Relaxed structures from a DFT study of interstitial As at the 30° Shockley partial in Si (Fd-3m)

They can include metastable forms and reference structures, such as a clean host or a free molecule. Learned potentials proposed many of the starting structures, and made any amorphous part.

The defect in the dipole's cell (AsSi576, charge +1), relaxed in r2SCAN:
577
Lattice="20.5541 -18.8822 0.9265 19.5229 18.8822 -0.7957 0 0 15.3992" pbc="T T T"
Si 11.988 9.041 -0.32
Si 27.561 9.818 -0.266
Si 16.492 5.89 -0.15
Si 25.366 6.673 -0.165
Si 25.354 9.021 -0.182
Si 14.229 9.821 -0.209
Si 14.258 12.191 -0.193
Si 16.541 3.534 -0.081
Si 23.201 3.531 -0.054
Si 23.157 5.883 -0.117
Si 18.717 6.669 -0.12
Si 18.703 9.025 -0.14
Si 20.926 9.807 -0.134
Si 20.941 12.163 -0.111
Si 23.16 12.948 -0.135
Si 16.504 12.955 -0.125
Si 16.57 15.312 -0.055
Si 23.2 15.304 -0.073
Si 20.996 2.739 -0.035
Si 18.814 16.106 -0.029
Si 12.376 -0.412 0.14
Si 18.893 -0.401 0.089
Si 25.42 -0.416 0.139
Si 14.544 0.39 0.07
Si 21.094 0.385 0.076
Si 27.559 0.41 0.112
Si 19.034 -2.755 0.186
Si 12.418 -2.781 0.265
Si 25.71 -2.755 0.282
Si 28.079 -6.654 0.411
Si 10.286 -6.042 0.433
Si 10.283 -3.732 0.433
Si 30.314 -5.826 0.508
Si 30.311 -3.433 0.467
Si 8.046 -6.732 0.552
Si 5.883 -2.774 0.666
Si 32.59 -2.709 0.813
Si 5.964 -0.392 0.842
Si 3.803 0.411 0.929
Si 39.588 -0.411 1.054
Si 37.404 0.396 1.102
Si 32.822 -0.371 1.244
Si 4.072 2.766 1.155
Si 6.338 3.533 1.239
Si 6.378 5.898 1.317
Si 33.114 3.602 1.426
Si 33.13 5.94 1.474
Si 8.625 6.653 1.518
Si 28.671 6.734 1.638
Si 28.677 9.067 1.64
Si 10.871 9.849 1.579
Si 9.192 -0.628 1.71
Si 10.948 2.697 1.68
Si 30.903 2.873 1.664
Si 13.131 5.886 1.68
Si 15.353 9.036 1.73
Si 13.168 3.521 1.763
Si 26.508 3.559 1.825
Si 19.831 5.881 1.816
Si 26.478 5.908 1.758
Si 15.361 6.673 1.757
Si 22.048 6.665 1.809
Si 22.032 9.017 1.789
Si 17.587 9.81 1.78
Si 24.247 9.799 1.753
Si 24.254 12.147 1.772
Si 17.61 12.168 1.803
Si 19.841 12.952 1.822
Si 17.665 2.744 1.869
Si 24.311 2.749 1.88
Si 19.88 3.527 1.879
Si 19.899 15.308 1.888
Si 22.124 16.106 1.875
Si 15.584 -0.401 2.046
Si 22.181 -0.407 2.029
Si 28.786 -0.381 1.982
Si 11.246 0.369 2.035
Si 17.786 0.391 2.013
Si 24.354 0.397 2.035
Si 17.979 -16.118 2.083
Si 20.202 -15.318 2.067
Si 20.242 -12.962 2.144
Si 20.155 -3.543 2.123
Si 15.716 -2.756 2.131
Si 22.367 -2.758 2.137
Si 15.819 -12.164 2.196
Si 22.471 -12.178 2.164
Si 15.816 -9.815 2.226
Si 22.481 -9.82 2.196
Si 18.031 -9.032 2.19
Si 24.714 -9.041 2.246
Si 18.003 -6.68 2.181
Si 24.696 -6.68 2.229
Si 13.565 -5.911 2.241
Si 20.218 -5.897 2.175
Si 13.52 -3.557 2.192
Si 26.877 -3.529 2.238
Si 30.87 0.603 2.246
Si 11.383 -9.074 2.345
Si 26.927 -5.891 2.31
Si 9.172 -2.888 2.325
Si 29.1 -2.705 2.323
Si 29.198 -9.846 2.404
Si 11.372 -6.735 2.368
Si 31.446 -6.65 2.464
Si 6.942 -5.96 2.497
Si 6.965 -3.621 2.54
Si 33.698 -5.9 2.65
Si 33.747 -3.536 2.716
Si 7.27 0.366 2.689
Si 36.019 -2.774 2.799
Si 2.744 -0.408 2.848
Si 0.559 0.4 2.893
Si 36.306 -0.421 3.004
Si 34.137 0.38 3.089
Si 7.483 2.708 3.146
Si 34.207 2.758 3.294
Si 32.023 6.713 3.419
Si 9.749 3.437 3.536
Si 9.752 5.83 3.477
Si 11.989 9.037 3.532
Si 29.779 3.719 3.551
Si 29.782 6.026 3.553
Si 11.984 6.655 3.578
Si 14.229 9.816 3.644
Si 27.571 9.816 3.593
Si 14.308 2.74 3.732
Si 27.639 2.773 3.732
Si 16.486 5.888 3.701
Si 23.163 5.888 3.737
Si 18.712 6.667 3.731
Si 25.372 6.682 3.69
Si 18.702 9.023 3.708
Si 25.358 9.03 3.672
Si 20.927 9.807 3.716
Si 14.256 12.183 3.66
Si 20.948 12.163 3.736
Si 23.17 12.949 3.713
Si 16.5 12.952 3.728
Si 21.002 2.744 3.818
Si 16.532 3.529 3.772
Si 23.208 3.537 3.8
Si 16.561 15.31 3.795
Si 23.225 15.306 3.771
Si 18.801 16.105 3.824
Si 18.913 -0.399 3.944
Si 25.5 -0.399 3.949
Si 21.103 0.391 3.943
Si 27.676 0.407 3.883
Si 21.289 -16.114 3.984
Si 16.89 -15.316 4.028
Si 23.528 -15.319 4.014
Si 19.038 -2.752 4.038
Si 12.22 -0.43 4.047
Si 14.429 0.388 3.953
Si 16.918 -12.96 4.102
Si 23.579 -12.96 4.091
Si 19.138 -12.173 4.078
Si 19.141 -9.817 4.111
Si 21.364 -9.034 4.118
Si 21.34 -6.678 4.107
Si 16.893 -5.896 4.107
Si 23.565 -5.899 4.139
Si 16.834 -3.544 4.058
Si 23.506 -3.543 4.08
Si 12.411 -2.777 4.123
Si 25.725 -2.746 4.126
Si 25.82 -12.184 4.16
Si 12.504 -9.839 4.242
Si 25.841 -9.817 4.184
Si 14.708 -9.034 4.161
Si 14.685 -6.685 4.155
Si 28.08 -9.036 4.302
Si 28.086 -6.656 4.258
Si 10.243 -5.921 4.29
Si 10.224 -3.559 4.298
Si 30.338 -3.449 4.297
Si 8.042 -6.722 4.409
Si 30.325 -5.836 4.352
Si 5.928 -2.796 4.509
Si 32.631 -2.735 4.638
Si 6.157 -0.433 4.627
Si 3.957 0.393 4.726
Si 30.933 0.604 4.712
Si 39.524 -0.41 4.928
Si 32.998 -0.405 4.982
Si 37.335 0.396 4.976
Si 4.096 2.757 4.992
Si 6.355 3.524 5.072
Si 33.137 3.61 5.239
Si 6.388 5.892 5.158
Si 33.141 5.947 5.316
Si 30.937 2.858 5.365
Si 8.631 6.652 5.364
Si 10.872 9.849 5.43
Si 10.919 2.683 5.546
Si 13.12 5.877 5.536
Si 28.686 6.725 5.512
Si 28.682 9.059 5.508
Si 13.151 3.507 5.62
Si 26.489 5.901 5.605
Si 15.354 6.665 5.61
Si 15.352 9.027 5.581
Si 22.03 9.019 5.64
Si 17.587 9.804 5.629
Si 24.246 9.8 5.606
Si 24.248 12.147 5.63
Si 17.616 12.162 5.647
Si 28.986 -0.355 5.721
Si 17.668 2.748 5.717
Si 24.329 2.746 5.727
Si 19.882 3.532 5.728
Si 26.526 3.55 5.655
Si 19.832 5.885 5.666
Si 22.047 6.668 5.659
Si 19.846 12.95 5.667
Si 19.91 15.306 5.726
Si 22.137 16.107 5.712
Si 17.798 0.394 5.844
Si 17.968 -16.117 5.935
Si 20.194 -15.316 5.922
Si 15.61 -0.402 5.857
Si 22.229 -0.403 5.878
Si 24.426 0.394 5.866
Si 20.24 -12.959 5.995
Si 15.827 -12.157 6.041
Si 22.469 -12.171 6.016
Si 22.485 -9.812 6.047
Si 18.035 -9.027 6.041
Si 18.006 -6.675 6.035
Si 20.222 -5.892 6.026
Si 13.525 -3.56 6.042
Si 20.161 -3.538 5.974
Si 15.72 -2.756 5.975
Si 22.376 -2.755 5.985
Si 11.087 0.349 5.987
Si 15.82 -9.809 6.076
Si 24.718 -9.031 6.097
Si 24.708 -6.668 6.077
Si 13.57 -5.912 6.085
Si 26.909 -3.509 6.077
Si 29.148 -2.688 6.145
Si 11.384 -9.073 6.172
Si 11.374 -6.737 6.171
Si 26.943 -5.876 6.154
Si 29.2 -9.847 6.253
Si 31.445 -6.651 6.317
Si 9.145 -2.879 6.304
Si 6.936 -5.964 6.359
Si 6.946 -3.626 6.425
Si 33.697 -5.904 6.504
Si 33.749 -3.541 6.569
Si 2.82 -0.407 6.631
Si 7.102 0.395 6.646
Si 36.013 -2.772 6.653
Si 0.639 0.401 6.677
Si 36.213 -0.41 6.884
Si 9.146 -0.626 6.961
Si 34.017 0.421 6.958
Si 7.453 2.727 7.017
Si 34.179 2.781 7.141
Si 9.744 5.838 7.333
Si 32.029 6.712 7.265
Si 9.732 3.448 7.394
Si 29.841 3.557 7.357
Si 29.826 5.912 7.387
Si 11.979 6.661 7.432
Si 11.988 9.044 7.386
Si 27.566 9.81 7.445
Si 25.372 6.671 7.533
Si 25.357 9.019 7.52
Si 14.231 9.814 7.494
Si 14.264 12.18 7.507
Si 14.321 2.739 7.579
Si 27.654 2.768 7.57
Si 16.538 3.536 7.621
Si 23.21 3.531 7.641
Si 16.49 5.893 7.552
Si 23.162 5.883 7.584
Si 18.715 6.671 7.582
Si 18.702 9.027 7.561
Si 20.925 9.809 7.568
Si 20.94 12.164 7.59
Si 16.509 12.949 7.571
Si 23.159 12.95 7.567
Si 16.583 15.306 7.632
Si 23.2 15.306 7.627
Si 27.84 0.423 7.661
Si 21.003 2.741 7.664
Si 18.825 16.106 7.663
Si 21.309 -16.114 7.821
Si 12.37 -0.413 7.843
Si 18.898 -0.399 7.792
Si 25.624 -0.394 7.761
Si 14.537 0.391 7.775
Si 21.102 0.387 7.779
Si 16.879 -15.315 7.88
Si 23.544 -15.319 7.851
Si 23.587 -12.959 7.933
Si 19.137 -12.172 7.929
Si 16.829 -3.54 7.909
Si 23.521 -3.534 7.924
Si 19.036 -2.752 7.886
Si 16.915 -12.959 7.952
Si 25.828 -12.187 8.003
Si 19.144 -9.815 7.961
Si 25.845 -9.818 8.031
Si 14.704 -9.037 8.011
Si 21.368 -9.031 7.969
Si 14.676 -6.687 8.008
Si 21.349 -6.674 7.956
Si 16.886 -5.894 7.958
Si 23.575 -5.891 7.986
Si 12.417 -2.782 7.967
Si 25.748 -2.744 7.965
Si 12.491 -9.824 8.092
Si 28.087 -6.652 8.108
Si 10.286 -6.043 8.136
Si 10.281 -3.734 8.136
Si 30.334 -3.437 8.145
Si 28.083 -9.033 8.151
Si 30.324 -5.828 8.205
Si 8.048 -6.737 8.26
Si 5.882 -2.772 8.367
Si 32.622 -2.738 8.491
Si 5.964 -0.391 8.542
Si 3.803 0.413 8.626
Si 39.637 -0.413 8.718
Si 37.47 0.4 8.732
Si 32.927 -0.405 8.873
Si 4.074 2.768 8.854
Si 6.339 3.535 8.939
Si 6.38 5.901 9.017
Si 33.14 3.607 9.113
Si 33.14 5.945 9.168
Si 8.626 6.658 9.219
Si 30.922 2.898 9.314
Si 28.701 6.686 9.329
Si 28.689 9.033 9.343
Si 10.871 9.862 9.285
Si 9.187 -0.628 9.415
Si 10.946 2.697 9.381
Si 13.13 5.887 9.382
Si 26.494 5.896 9.447
Si 15.353 9.036 9.435
Si 13.167 3.522 9.465
Si 26.528 3.546 9.493
Si 19.832 5.882 9.515
Si 15.36 6.674 9.461
Si 22.049 6.665 9.507
Si 22.032 9.017 9.489
Si 17.586 9.812 9.482
Si 24.247 9.799 9.453
Si 24.252 12.147 9.473
Si 17.61 12.17 9.504
Si 19.839 12.954 9.523
Si 17.666 2.744 9.568
Si 24.332 2.743 9.566
Si 19.882 3.528 9.576
Si 19.897 15.311 9.589
Si 22.122 16.108 9.575
Si 15.583 -0.402 9.745
Si 22.254 -0.403 9.694
Si 28.851 -0.38 9.666
Si 11.242 0.37 9.738
Si 17.785 0.391 9.71
Si 24.46 0.39 9.665
Si 30.957 0.599 9.713
Si 17.995 -16.117 9.767
Si 20.213 -15.314 9.761
Si 20.248 -12.958 9.841
Si 20.165 -3.538 9.819
Si 15.715 -2.757 9.831
Si 22.382 -2.754 9.827
Si 15.828 -12.159 9.894
Si 22.476 -12.173 9.862
Si 15.82 -9.811 9.925
Si 22.487 -9.814 9.895
Si 18.035 -9.028 9.889
Si 24.719 -9.034 9.945
Si 18.008 -6.676 9.88
Si 24.705 -6.672 9.927
Si 13.565 -5.913 9.943
Si 20.225 -5.892 9.872
Si 13.52 -3.559 9.893
Si 26.895 -3.519 9.93
Si 11.384 -9.078 10.049
Si 26.938 -5.882 10.006
Si 9.17 -2.888 10.026
Si 29.128 -2.702 10.005
Si 29.199 -9.839 10.106
Si 11.371 -6.738 10.071
Si 31.447 -6.63 10.173
Si 6.941 -5.959 10.198
Si 6.962 -3.62 10.242
Si 33.708 -5.902 10.35
Si 33.769 -3.539 10.405
Si 7.263 0.367 10.393
Si 36.046 -2.775 10.487
Si 2.742 -0.405 10.546
Si 36.454 -0.435 10.64
Si 0.558 0.402 10.587
Si 34.33 0.388 10.647
Si 7.481 2.709 10.847
Si 34.244 2.748 10.971
Si 32.025 6.691 11.118
Si 9.747 3.439 11.237
Si 29.771 3.635 11.238
Si 9.751 5.832 11.178
Si 11.988 9.042 11.234
Si 29.796 5.967 11.266
Si 11.983 6.659 11.279
Si 14.228 9.821 11.347
Si 27.575 9.806 11.284
Si 14.309 2.738 11.43
Si 27.608 2.775 11.434
Si 16.486 5.887 11.401
Si 23.168 5.882 11.43
Si 18.712 6.667 11.431
Si 25.379 6.673 11.379
Si 18.702 9.024 11.409
Si 25.361 9.022 11.367
Si 20.926 9.808 11.415
Si 14.255 12.191 11.367
Si 20.946 12.165 11.437
Si 16.499 12.956 11.431
Si 23.168 12.951 11.413
Si 21.008 2.74 11.509
Si 16.533 3.529 11.471
Si 23.215 3.529 11.487
Si 16.56 15.315 11.501
Si 23.221 15.309 11.472
Si 18.801 16.109 11.526
Si 18.933 -0.4 11.625
Si 25.517 -0.401 11.635
Si 21.133 0.387 11.608
Si 27.692 0.425 11.55
Si 21.291 -16.112 11.681
Si 16.916 -15.31 11.719
Si 23.53 -15.316 11.713
Si 19.042 -2.754 11.732
Si 12.22 -0.431 11.747
Si 14.429 0.387 11.652
Si 16.926 -12.958 11.798
Si 23.582 -12.956 11.79
Si 19.144 -12.17 11.777
Si 19.144 -9.816 11.81
Si 21.367 -9.032 11.817
Si 21.342 -6.677 11.806
Si 16.893 -5.9 11.806
Si 23.567 -5.897 11.836
Si 16.836 -3.546 11.755
Si 23.508 -3.542 11.775
Si 12.411 -2.778 11.823
Si 25.729 -2.748 11.818
Si 25.823 -12.178 11.859
Si 12.502 -9.854 11.944
Si 25.846 -9.808 11.884
Si 14.706 -9.043 11.861
Si 14.684 -6.691 11.855
Si 28.086 -9.021 12.003
Si 28.092 -6.634 11.961
Si 10.242 -5.922 11.991
Si 10.223 -3.561 11.998
Si 30.335 -3.375 12.012
Si 31.471 0.561 12.006
Si 8.043 -6.729 12.105
Si 30.329 -5.79 12.063
Si 5.923 -2.792 12.209
Si 32.664 -2.703 12.316
Si 6.144 -0.43 12.331
Si 3.941 0.394 12.434
Si 33.406 -0.439 12.593
Si 39.53 -0.406 12.633
Si 37.343 0.398 12.679
Si 4.092 2.759 12.694
Si 6.352 3.525 12.772
Si 33.149 3.538 12.946
Si 6.387 5.894 12.858
Si 33.123 5.9 13.015
Si 30.896 2.891 13.149
Si 8.631 6.655 13.063
Si 10.87 9.859 13.129
Si 10.92 2.683 13.245
Si 13.121 5.875 13.234
Si 28.681 6.713 13.205
Si 28.681 9.052 13.2
Si 13.153 3.506 13.318
Si 26.482 5.9 13.305
Si 15.355 6.665 13.309
Si 15.352 9.029 13.281
Si 22.031 9.016 13.336
Si 17.586 9.807 13.33
Si 24.246 9.797 13.301
Si 24.248 12.145 13.326
Si 17.671 2.745 13.413
Si 24.313 2.743 13.427
Si 19.885 3.528 13.422
Si 26.507 3.55 13.366
Si 19.834 5.882 13.361
Si 22.05 6.664 13.353
Si 17.613 12.166 13.351
Si 19.843 12.952 13.369
Si 19.904 15.31 13.432
Si 22.132 16.108 13.415
Si 15.619 -0.403 13.549
Si 17.811 0.392 13.53
Si 17.974 -16.116 13.634
Si 20.198 -15.316 13.622
Si 22.212 -0.407 13.561
Si 28.571 -0.368 13.596
Si 24.404 0.39 13.552
Si 20.241 -12.96 13.696
Si 15.816 -12.185 13.742
Si 22.469 -12.172 13.716
Si 22.483 -9.814 13.746
Si 18.027 -9.04 13.741
Si 18 -6.684 13.733
Si 20.217 -5.899 13.725
Si 13.527 -3.561 13.74
Si 20.156 -3.544 13.671
Si 15.722 -2.758 13.672
Si 22.37 -2.759 13.681
Si 11.089 0.349 13.686
Si 15.809 -9.829 13.775
Si 24.716 -9.033 13.797
Si 24.699 -6.672 13.778
Si 13.57 -5.915 13.783
Si 26.878 -3.513 13.787
Si 11.383 -9.079 13.871
Si 11.375 -6.741 13.87
Si 26.932 -5.88 13.859
Si 29.107 -2.673 13.878
Si 29.2 -9.842 13.953
Si 31.441 -6.636 14.019
Si 9.144 -2.878 14.002
Si 6.935 -5.963 14.052
Si 6.945 -3.625 14.121
As 30.625 0.602 14.109
Si 33.688 -5.88 14.205
Si 33.735 -3.505 14.288
Si 2.798 -0.405 14.344
Si 7.1 0.396 14.345
Si 36.009 -2.763 14.36
Si 0.609 0.4 14.404
Si 36.226 -0.404 14.608
Si 9.146 -0.625 14.656
Si 34.032 0.416 14.733
Si 7.452 2.727 14.717
Si 34.184 2.774 14.871
Si 9.744 5.837 15.03
Si 32.02 6.696 14.966
Si 9.733 3.447 15.092
Si 29.797 5.947 15.109
Si 11.98 6.659 15.128
Si 29.782 3.599 15.154
Si 14.323 2.738 15.276
Si 27.597 2.761 15.297
Si 21.301 -16.114 15.528
Si 16.883 -15.319 15.583
Si 23.539 -15.321 15.554
Si 23.584 -12.962 15.635
Si 19.134 -12.177 15.629
Si 23.495 -3.551 15.629
Si 16.828 -3.543 15.607
Si 16.912 -12.965 15.656
Si 25.825 -12.19 15.704
Si 19.138 -9.822 15.661
Si 25.842 -9.821 15.732
Si 14.701 -9.044 15.711
Si 21.362 -9.038 15.668
Si 14.674 -6.692 15.706
Si 21.336 -6.684 15.656
Si 16.883 -5.898 15.657
Si 23.56 -5.904 15.689
Si 12.489 -9.835 15.788
Si 28.079 -9.035 15.851
